| Formula | Space group | Case | Functional | Remark | Result |
|---|---|---|---|---|---|
| clean α-Al$_2$O$_3$(0001) surface | - | surface O atom (bonded to 5 Al; 2.2 Å below the adsorbate-free surface's top heavy atom; one of 3 alike) beside reacted Cl2 (split into Cl (on O) and Cl (on Al)), surface concentration Γ = 0.73 nm⁻² | r²SCAN on r²SCAN+rVV10 geometries | other products may be lower | ground-state QTAIM charge of O -1.69 e; Bader charge of O with the core hole (hole charge included) -0.99 e; range of initial-state O 1s core-level shifts among like atoms (max − min) 0.24 eV |
| freestanding (110)-oriented tetragonal HfO$_2$ (P42/nmc) thin film with a thickness of 4 cation layers | - | 2 oxygen per 26 Å² of each face exchanged for 2 fluorine apiece, indices for lattice parameters 3.6, 3.6 and 5.2 Å | one-shot HSE06 on r²SCAN+rVV10 orbitals and geometries | not checked against measurements | parent bulk phase energy with the monoclinic (P21/c) bulk set to zero 155.5 meV per cation |
| β-gallium oxide | C2/m, no. 12 | Ni incorporated on the Ga sublattice, charge 0, spin 1/2, on the Ga site with 6 O at a mean 2.00 Å, about C1 symmetry, nucleus: O with 2 Ga at 1.81 to 1.90 Å and 1 Ni at 2.03 Å, 2.03 Å from the atom with the most spin | PBEsol on HSE06 geometries | - | ¹⁷O Fermi contact term -64.9 MHz; axial component of the ¹⁷O hyperfine tensor, (A∥ − A$_{iso}$)/2 -19.6 MHz; electric quadrupole interaction constant eQV_zz/h of O-17 5.28 MHz; site spin magnetisation (Voronoi-cell integration) 0.124 electrons |
| HfF$_4$(100) surface with one added formula unit of HfF$_4$ | - | ligand transfer F* + BCl3 → Cl* + BFCl2, which hands Cl to the added Hf atom (originally bonded to 6 F), cell area 1.52 nm² | transition-state theory on ωB97M-V//r²SCAN+rVV10 | r2SCAN+rVV10 missed its lab check on barriers; a higher saddle may lie on the way | log10(rate/s⁻¹) per free site, from the gas at 1 Torr and 150 °C 4.3; log10(rate/s⁻¹) per free site, from the gas at 1 Torr and 250 °C 3.6; log10(rate/s⁻¹) per free site, from the gas at 1 Torr and 350 °C 3.2; log10 of the rate constant (s⁻¹) from the adsorbed state at 150 °C 7.4; log10 of the rate constant (s⁻¹) from the adsorbed state at 250 °C 8.7; log10 of the rate constant (s⁻¹) from the adsorbed state at 350 °C 9.6 |
| a-In–Ga–Zn–O with cation ratio In:Ga:Zn = 1:3:2 | - | Zn atom (bonded to 4 O; 2.81 Å from the defect) at interstitial H (charge -1; as a hydroxyl; nearest metals Ga at 2.3 Å, Zn at 2.5 Å, Ga at 2.8 Å, Zn at 2.8 Å and Ga at 2.9 Å) | DFT (r2SCAN) | not checked against measurements; a learned potential made the glass; metals trap two of the electrons, and in HSE06 such forms are almost never as stable as charge +1; without the cell's charged background, about 0.2 eV higher per unit of positive charge; with the core hole its sign may differ | initial-state Zn 1s core-level shift (CLS) from the mean Zn binding energy in the defect-free film -0.03 eV; initial-state ΔBE(Zn 1s) vs. the same atom without the defect 0.01 eV |
| ZrO$_2$ in the monoclinic P21/c phase, La substituting on 6.25% of cation sites and F on 3.12% of anion sites | - | zero external stress, random alloy modelled by one Zr$_{30}$La$_2$O$_{62}$F$_2$ SQS | DFT (LDA) | not checked against measurements | calculated E$_{gap}$ (counting any defect levels) 3.67 eV |
| gaseous YCl2(NCMe) | - | name: (acetonitrile)dichloroyttrium | ωB97M-V//ωB97X-D3(BJ) | not checked against measurements | adiabatic EA (anion rearranges during geometry optimization) 3.55 eV |
| amorphous InGaZnO$_4$ with an amorphous SiO$_2$ overlayer | - | O atom (bonded to 1 Ga at 1.84 Å and 2 In at 2.12 to 2.14 Å; 1.3 Å into the amorphous InGaZnO4 from the interface) in a stack | PBEsol ΔSCF on HSE06 geometries | atoms' shifts narrowly missed their lab check; one small model of the interface | O 1s binding energy shift relative to the average inside the amorphous InGaZnO$_4$ -0.26 eV; initial-state O 1s core-level shift with respect to the average line position inside the a-InGaZnO$_4$ -0.44 eV; final-state term of ΔE$_B$(O 1s) relative to the mean line inside the a-InGaZnO$_4$ 0.18 eV |
| CCCHCCF$_2$* → CCCHCCF* + F* on the Al-terminated θ-CuAl$_2$(001) surface | - | - | harmonic transition-state theory on r²SCAN+rVV10//rev-vdW-DF2 | the same calculation in rev-vdW-DF2 missed its lab check on barriers | log10 k$_{fwd}$ (s⁻¹) at 200 °C 9.4; log10 k$_{fwd}$ (s⁻¹) at 300 °C 10.0; log10 k$_{fwd}$ (s⁻¹) at 400 °C 10.4; log10 of the reverse rate constant in s⁻¹ at 300 °C, per site at unit coverages -8.6 |
| dissociation of adsorbed EtCp into cyclo[C(CHCH$_3$)CHCHCHCH]* and H* on the Rh(211) surface | - | - | rev-vdW-DF2 | this method missed its lab check | energy barrier for the surface reaction from the adsorbed initial state 0.36 eV |
| reaction Al(dmap)(CH3)* → Al(dmap)* + CH3* on Ni(111) | - | dmap: 1-dimethylamino-2-propoxide | RPBE//rev-vdW-DF2 | this method puts whole depositions too far uphill | Δ$_r$E for separately adsorbed species -0.35 eV |
| (101) face of alpha-cristobalite SiO$_2$ carrying 4.9 hydroxyls per square nanometre as single silanols | - | surface O atom (bonded to Si, and to Si of the adsorbate; 0.1 Å above the adsorbate-free surface's top heavy atom) beside the adsorbed product of the step O-SiH(NMe2)2* → O-SiH2(NMe2)* + MeN=CH2 (earlier: SiH(NMe2)3 binds at O-H and loses NMe2 as HNMe2), surface concentration Γ = 0.61 nm⁻² | r²SCAN ΔSCF on r²SCAN+rVV10 geometries | its lab check passed, but had no case like this; the product may have lower forms | O 1s XPS peak position on a binding-energy scale zeroed at the adsorbate-free surface's vacuum level and calibrated with one measured line 538.04 eV; oxygen 1s core-electron binding energy shift (ΔCEBE) from the same level in the substrate 0.07 eV; O 1s XPS shift due to initial-state effects, measured from the substrate's own peak 0.05 eV; final-state contribution to the O 1s core-level shift relative to the substrate peak 0.02 eV |
| rutile-type TiO$_2$ | - | single-domain P42/mnm phase at 0 K, (001) thin film with -2% in-plane biaxial strain, axes as in undistorted rutile, a ≤ b, strain held fixed | DFT (PBEsol) | the same calculation in r2SCAN+rVV10 missed its lab check; undoped rutile TiO2 comes out much too soft | mean static dielectric constant ε$_0$ 300; total (electronic + ionic) out-of-plane dielectric constant 457; a-axis static dielectric constant 221; static relative permittivity along the b axis 221; c-axis static κ 457 |
| one adsorbed Mo atom at a step along the close-packed direction of Mo(110) with an alternating Mo–Zn edge | - | - | transition-state theory on r²SCAN+rVV10 | this method missed its lab check on barriers; the adatom is metastable, as it's lower once it enters or rearranges the surface; the slab's magnetism may be an artefact; the added element's arrangement is assumed | jump rate per path parallel to the step at its foot, 25 °C 2.5 s⁻¹; jump rate per path parallel to the step at its foot, 100 °C 610 s⁻¹; jump rate per path parallel to the step at its foot, 250 °C 320000 s⁻¹; jump rate per path parallel to the step at its foot, 400 °C 1e+07 s⁻¹ |
| SiO$_2$/Si$_{0.75}$Ge$_{0.25}$(001) system with the in-plane lattice parameter fixed to that of Si | - | O atom (bonded to 2 Si at 1.61 Å with an angle of 157°; 3.5 Å from the defect's centre; 2.2 Å into the amorphous SiO2 from the interface) at a Si dangling bond (backed by three Si) with As in place of the Si (charge 0; 0.6 Å into the Si0.75Ge0.25 from the interface) in a stack | r²SCAN ΔSCF on HSE06 geometries | atoms' shifts narrowly missed their lab check; one small model of the interface; the alloy is an ordered stand-in | O 1s core-level shift (CLS) referenced to the same atom in the defect-free cell -0.05 eV |
| loss of Cl⁻ from ScCl$_3$(AsH$_3$) on gas-phase electron attachment to leave neutral ScCl$_2$(AsH$_3$) | - | - | B2GP-PLYP-D3(BJ)//ωB97X-D3(BJ) | not checked against measurements | thermochemical threshold E$_{th}$(0 K) 1.91 eV |